Computed values

With r2SCAN+rVV10, we obtain for Ag1 F1 S1 Sr1 (space group #129) a computed band gap of 1.70 eV.
With r2SCAN+rVV10, we obtain for Mg1 P2 Sr2 (space group #62) a computed band gap of 1.55 eV.
Calculations on K2NiF4-type dibarium stannate with DFT-HSE06 yield a computed band gap of 4.37 eV.
With DFT-HSE06, we obtain for Cs1 Hf1 O3 Tl1 (space group #107) a computed band gap of 3.68 eV.